BiGaPt2Zr2 (I-42d), (110) facet, 6.7 Å thick layer by HSEsol+SOC → E_vac − E_F 4.05 eV
MnCrV4 (P4/mmm), Vac(V)^0 defect (next to 1 Cr, 4 Mn and 9 V), pure-element reservoirs, 24-atom supercell by r2SCAN meta-GGA → E_form 4.00 eV
RbMnP (P4/nmm), (100) surface, 13.4 Å film by r2SCAN meta-GGA → E_vac − E_F 2.56 eV
Zn6HgCdTeSe7 (Cm) by GGA-PBEsol → ΔE_f -0.53 eV atom⁻¹